DFT results

compound & case & method & remark & harmonic freq. (intensity-weighted avg.) [cm-1] \\
\hline
α-cristobalite SiO2(101) with 4.9 single silanols per nm² & band of the antisymmetric C-H stretch of CH3 bonded to Si (6 modes per cell) at the reacting site after the step Hf-O-H* + SiMe3(NMe2) → Hf-O-SiMe3* + HNMe2 (earlier: HfCl4 binds at O-H and loses Cl as HCl, then H2O replaces the grafted group's Cl with OH, releasing HCl (three times)), 1.6 nm² cell & DFT (PBEsol) & such values missed their lab check in r2SCAN+rVV10; another conformer than in r2SCAN+rVV10; the product may have lower forms & 3038 \\